| Formula | Case | Method | Remark | Result |
|---|---|---|---|---|
| bare (100) surface of ZrN | ordered monolayer of the carboxylic acid C9H18O2 (R-COOH → RCOO* + ½ H2, R = octyl) | r²SCAN+rVV10 on rev-vdW-DF2 geometries | not checked against measurements; a small difference, which magnifies errors | differential reaction energy per molecule from 3.18 to 3.82 molecules/nm² (negative = favorable) -3.9 eV; differential reaction energy per molecule from 3.82 to 4.77 molecules/nm² (negative = favorable) -3.8 eV |
| clean h-La2O3(0001) surface | ordered monolayer of the sulfonic acid C8H18O3S (R-SO3H → RSO3* + H*, R = octyl, H* on a surface anion) | rev-vdW-DF2 | not checked against measurements; a small difference, which magnifies errors; at one density or more, includes a rearrangement of the surface | differential reaction energy per molecule from 2.99 to 3.74 molecules/nm² (negative = favorable) -3.2 eV; differential reaction energy per molecule from 3.74 to 4.99 molecules/nm² (negative = favorable) -0.3 eV |
| bare (110) surface of NiAl | ordered monolayer of the phosphonic acid C18H39O3P (R-PO(OH)2 → RPO3H* + ½ H2, R = octadecyl) | rev-vdW-DF2 | not checked against measurements; a small difference, which magnifies errors | differential reaction energy per molecule from 3.46 to 4.33 molecules/nm² (negative = favorable) -4.4 eV |
| bare (001)-oriented monoclinic ZrO2 surface | ordered monolayer of the carboxylic acid C13H26O2 (R-COOH → RCOO* + H*, R = dodecyl, H* on a surface anion) | BEEF-vdW on rev-vdW-DF2 geometries | not checked against measurements; the surface may rebuild to a lower form; a small difference, which magnifies errors; at one density or more, includes a rearrangement of the surface | differential reaction energy per molecule from 2.48 to 3.73 molecules/nm² (negative = favorable) -2.1 eV |
| pristine (1-102) face of the α polymorph of Al2O3 | ordered monolayer of the amine C6H7N (R-NH2 → RNH2*, R = phenyl) | BEEF-vdW on rev-vdW-DF2 geometries | not checked against measurements; a small difference, which magnifies errors | differential reaction energy per molecule from 2.74 to 4.11 molecules/nm² (negative = favorable) -1.2 eV |
| bare Ga2O3(010) in its β phase | ordered monolayer of the alcohol C8H18O (R-OH → RO* + H*, R = octyl, H* on a surface anion) | optB88-vdW on rev-vdW-DF2 geometries | not checked against measurements; the uncoated surface has a lower, rebuilt form; a small difference, which magnifies errors; at one density or more, includes a rearrangement of the surface | differential reaction energy per molecule from 1.46 to 2.91 molecules/nm² (negative = favorable) -2.2 eV; differential reaction energy per molecule from 2.91 to 4.37 molecules/nm² (negative = favorable) -2.5 eV |
| bare Pd(111) | ordered monolayer of the carboxylic acid C7H6O2 (R-COOH → RCOO* + ½ H2, R = phenyl) | rev-vdW-DF2 | not checked against measurements; r2SCAN+rVV10's magnetism here may be an artefact; a small difference, which magnifies errors; at one density or more, without spin, though the layer may be magnetic | differential reaction energy per molecule from 4.36 to 5.09 molecules/nm² (negative = favorable) -0.9 eV |
| clean Mo(110) single-crystal surface | ordered monolayer of C6H6O (R-OH → RO* + ½ H2, R = phenyl) | r²SCAN+rVV10 on rev-vdW-DF2 geometries | not checked against measurements; a small difference, which magnifies errors; at one density or more, a ring has leant over, and binds through its carbons | differential reaction energy per molecule from 3.58 to 4.09 molecules/nm² (negative = favorable) -3.2 eV; differential reaction energy per molecule from 4.09 to 4.77 molecules/nm² (negative = favorable) -1.1 eV |
| bare Pt(111) | ordered monolayer of the phosphonic acid C4H11O3P (R-PO(OH)2 → RPO3* + H2, R = butyl) | BEEF-vdW on rev-vdW-DF2 geometries | not checked against measurements; a small difference, which magnifies errors | differential reaction energy per molecule from 3.75 to 4.28 molecules/nm² (negative = favorable) 0.6 eV; differential reaction energy per molecule from 4.28 to 5.00 molecules/nm² (negative = favorable) 1.5 eV |
| clean Ir(111) single-crystal surface | ordered monolayer of the carboxylic acid C7H6O2 (R-COOH → RCOO* + ½ H2, R = phenyl) | r²SCAN+rVV10 on rev-vdW-DF2 geometries | not checked against measurements; a thicker slab probably binds a little more strongly; a small difference, which magnifies errors | differential reaction energy per molecule from 3.93 to 4.49 molecules/nm² (negative = favorable) -0.9 eV; differential reaction energy per molecule from 4.49 to 5.24 molecules/nm² (negative = favorable) -1.3 eV |
| clean Ta-terminated θ-TaN(0001) | ordered monolayer of the thiol C10H5F17S (R-SH → RS* + ½ H2, R = 1H,1H,2H,2H-perfluorodecyl) | r²SCAN+rVV10 on rev-vdW-DF2 geometries | not checked against measurements; the uncoated surface has a lower, rebuilt form; a small difference, which magnifies errors | differential reaction energy per molecule from 2.69 to 3.36 molecules/nm² (negative = favorable) -3.7 eV; differential reaction energy per molecule from 3.36 to 3.84 molecules/nm² (negative = favorable) -4.5 eV |
| unpassivated (10-10) face of wurtzite ZnO | ordered monolayer of the carboxylic acid C12H22O2 (R-COOH → RCOO* + H*, R = undec-10-enyl, H* on a surface anion) | rev-vdW-DF2 | not checked against measurements; a small difference, which magnifies errors | differential reaction energy per molecule from 2.98 to 3.98 molecules/nm² (negative = favorable) -2.1 eV; differential reaction energy per molecule from 3.98 to 4.47 molecules/nm² (negative = favorable) -2.1 eV |
| bare (110) surface of RuO2 | ordered monolayer of the phosphonic acid C12H27O3P (R-PO(OH)2 → RPO3H* + H*, R = dodecyl, H* on a surface anion) | BEEF-vdW on rev-vdW-DF2 geometries | not checked against measurements; r2SCAN+rVV10's magnetism here may be an artefact; a small difference, which magnifies errors; at one density or more, a proton has passed between the heads, so the equation gives their average form; at one density or more, without spin, though the layer may be magnetic | differential reaction energy per molecule from 2.55 to 3.40 molecules/nm² (negative = favorable) -1.7 eV |
| clean Cu(100) single-crystal surface | ordered monolayer of the thiol C11H25NS (R-SH → RS* + ½ H2, R = 11-aminoundecyl) | optB88-vdW on rev-vdW-DF2 geometries | not checked against measurements; without the metal adatoms that real thiolates bind; a small difference, which magnifies errors | differential reaction energy per molecule from 3.94 to 4.51 molecules/nm² (negative = favorable) -2.5 eV; differential reaction energy per molecule from 4.51 to 5.26 molecules/nm² (negative = favorable) -3.0 eV |
| bare tetragonal SrTiO3(001), TiO2-ended | ordered monolayer of the amine C18H39N (R-NH2 → RNH2*, R = octadecyl) | optB88-vdW on rev-vdW-DF2 geometries | not checked against measurements; a small difference, which magnifies errors | differential reaction energy per molecule from 3.30 to 4.95 molecules/nm² (negative = favorable) -2.9 eV |
| β-Si3N4(0001) with 6.0 OH and 6.0 NH per nm² | ordered monolayer of the silanetriol C6H3F5O3Si (O-H* + R-Si(OH)3 → O-Si(OH)2R* + H2O, R = pentafluorophenyl) | rev-vdW-DF2 | not checked against measurements; the silanes aren't cross-linked; the uncoated surface has a lower, rebuilt form; a small difference, which magnifies errors | differential reaction energy per molecule from 2.00 to 4.00 molecules/nm² (negative = favorable) -0.4 eV |
| uncovered (110) surface of SnO2 with the rutile structure | ordered monolayer of the phosphonic acid C11H25O4P (R-PO(OH)2 → RPO3H* + H*, R = 11-hydroxyundecyl, H* on a surface anion) | optB88-vdW on rev-vdW-DF2 geometries | not checked against measurements; sensitive to the slab's thickness; a small difference, which magnifies errors; at one density or more, a proton has passed between the heads, so the equation gives their average form; at one density or more, protons moved, so the layer isn't quite the equation's product | differential reaction energy per molecule from 2.33 to 3.11 molecules/nm² (negative = favorable) -3.7 eV |
| bare Rh(111) | ordered monolayer of the thiol C2H6S (R-SH → RS* + ½ H2, R = ethyl) | rev-vdW-DF2 | not checked against measurements; a small difference, which magnifies errors | differential reaction energy per molecule from 4.02 to 4.60 molecules/nm² (negative = favorable) -1.8 eV; differential reaction energy per molecule from 4.60 to 5.36 molecules/nm² (negative = favorable) -1.4 eV |
| uncovered (110) surface of GeO2 with the rutile structure | ordered monolayer of the phosphonic acid C8H19O3P (R-PO(OH)2 → RPO3H* + H*, R = octyl, H* on a surface anion) | BEEF-vdW on rev-vdW-DF2 geometries | not checked against measurements; sensitive to the slab's thickness; a small difference, which magnifies errors; at one density or more, a proton has passed between the heads, so the equation gives their average form | differential reaction energy per molecule from 2.80 to 3.74 molecules/nm² (negative = favorable) -0.8 eV |
| bare (10-10) surface of GaN | ordered monolayer of the carboxylic acid C13H23F3O2 (R-COOH → RCOO* + H*, R = 12,12,12-trifluorododecyl, H* on a surface anion) | optB88-vdW on rev-vdW-DF2 geometries | not checked against measurements; a small difference, which magnifies errors | differential reaction energy per molecule from 2.43 to 3.04 molecules/nm² (negative = favorable) -5.2 eV; differential reaction energy per molecule from 3.04 to 4.06 molecules/nm² (negative = favorable) -3.7 eV |
| bare (100) surface of MgO | ordered monolayer of the alcohol C8H18O (R-OH → RO* + H*, R = octyl, H* on a surface anion) | BEEF-vdW on rev-vdW-DF2 geometries | not checked against measurements; a small difference, which magnifies errors; at one density or more, protons moved, so the layer isn't quite the equation's product | differential reaction energy per molecule from 3.25 to 3.79 molecules/nm² (negative = favorable) -0.7 eV; differential reaction energy per molecule from 3.79 to 4.55 molecules/nm² (negative = favorable) -1.5 eV |
| clean Ru(10-10) single-crystal surface | ordered monolayer of the carboxylic acid C9H18O2 (R-COOH → RCOO* + ½ H2, R = octyl) | rev-vdW-DF2 | not checked against measurements; a small difference, which magnifies errors | differential reaction energy per molecule from 3.49 to 4.36 molecules/nm² (negative = favorable) -2.7 eV |
| bare (100) surface of TiN | ordered monolayer of the alcohol C8H18O (R-OH → RO* + ½ H2, R = octyl) | BEEF-vdW on rev-vdW-DF2 geometries | not checked against measurements; a small difference, which magnifies errors | differential reaction energy per molecule from 3.20 to 3.74 molecules/nm² (negative = favorable) -1.8 eV; differential reaction energy per molecule from 3.74 to 4.48 molecules/nm² (negative = favorable) -1.3 eV |
| clean Al(111) single-crystal surface | ordered monolayer of the alcohol C10H5F17O (R-OH → RO* + ½ H2, R = 1H,1H,2H,2H-perfluorodecyl) | BEEF-vdW on rev-vdW-DF2 geometries | not checked against measurements; a thicker slab binds a little more weakly; a small difference, which magnifies errors | differential reaction energy per molecule from 2.42 to 2.90 molecules/nm² (negative = favorable) -1.0 eV; differential reaction energy per molecule from 2.90 to 3.63 molecules/nm² (negative = favorable) -1.8 eV |
| bare (001)-oriented monoclinic HfO2 surface | ordered monolayer of the alcohol C10H5F17O (R-OH → RO* + H*, R = 1H,1H,2H,2H-perfluorodecyl, H* on a surface anion) | r²SCAN+rVV10 on rev-vdW-DF2 geometries | not checked against measurements; the surface may rebuild to a lower form; a small difference, which magnifies errors | differential reaction energy per molecule from 2.53 to 3.79 molecules/nm² (negative = favorable) -2.7 eV |
| clean Ta(110) single-crystal surface | ordered monolayer of the carboxylic acid C3H6O2 (R-COOH → RCOO* + ½ H2, R = ethyl) | BEEF-vdW on rev-vdW-DF2 geometries | not checked against measurements; a small difference, which magnifies errors; at one density or more, a carboxylate has bent over, and binds through its carbon too | differential reaction energy per molecule from 3.72 to 4.35 molecules/nm² (negative = favorable) -1.7 eV; differential reaction energy per molecule from 4.35 to 5.21 molecules/nm² (negative = favorable) -2.1 eV |
| bare Ni(111) | ordered monolayer of the carboxylic acid C11H5F17O2 (R-COOH → RCOO* + ½ H2, R = 1H,1H,2H,2H-perfluorodecyl) | optB88-vdW on rev-vdW-DF2 geometries | not checked against measurements; a small difference, which magnifies errors | differential reaction energy per molecule from 2.40 to 2.75 molecules/nm² (negative = favorable) -1.1 eV; differential reaction energy per molecule from 2.75 to 3.21 molecules/nm² (negative = favorable) -3.1 eV |
| clean Au(111) single-crystal surface | ordered monolayer of the amine C6H7N (R-NH2 → RNH2*, R = phenyl) | rev-vdW-DF2 | not checked against measurements; without the herringbone reconstruction; a small difference, which magnifies errors; at one density or more, no molecule is bonded to the surface; at one density or more, not every molecule is bonded to the surface | differential reaction energy per molecule from 3.92 to 4.58 molecules/nm² (negative = favorable) -0.1 eV |
| bare Mo2N(001) in its β phase | ordered monolayer of the thiol C12H26S (R-SH → RS* + ½ H2, R = dodecyl) | optB88-vdW on rev-vdW-DF2 geometries | not checked against measurements; r2SCAN+rVV10's magnetism here may be an artefact; the uncoated surface has a lower, rebuilt form; a small difference, which magnifies errors | differential reaction energy per molecule from 3.69 to 5.54 molecules/nm² (negative = favorable) -3.3 eV |
| Si(111), with one OH on each top Si atom | ordered monolayer of the aminosilane C10H17NSi (O-H* + R-SiMe2(NMe2) → O-SiMe2R* + HNMe2, R = phenyl) | rev-vdW-DF2 | not checked against measurements; a small difference, which magnifies errors; at one density or more, includes a rearrangement of the surface | differential reaction energy per molecule from 2.61 to 3.13 molecules/nm² (negative = favorable) 0.9 eV |
| bare (110) surface of RuAl | ordered monolayer of the amine C4H11N (R-NH2 → RNH2*, R = butyl) | optB88-vdW on rev-vdW-DF2 geometries | not checked against measurements; r2SCAN+rVV10's magnetism here may be an artefact; a small difference, which magnifies errors | differential reaction energy per molecule from 3.19 to 3.99 molecules/nm² (negative = favorable) -1.1 eV; differential reaction energy per molecule from 3.99 to 5.32 molecules/nm² (negative = favorable) -0.9 eV |
| clean Co(0001) single-crystal surface | ordered monolayer of the carboxylic acid C13H23F3O2 (R-COOH → RCOO* + ½ H2, R = 12,12,12-trifluorododecyl) | r²SCAN+rVV10 on rev-vdW-DF2 geometries | not checked against measurements; a small difference, which magnifies errors | differential reaction energy per molecule from 3.17 to 3.81 molecules/nm² (negative = favorable) -2.2 eV; differential reaction energy per molecule from 3.81 to 4.76 molecules/nm² (negative = favorable) -2.1 eV |